Calculated properties

formula, space group, functional, energy of formation [eV per atom]
ZrRu₄Ge₃, "Im3̄m, #229", rev-vdW-DF2, -0.29
MgCdZr2Zn2, Imma, r2SCAN meta-GGA, -0.14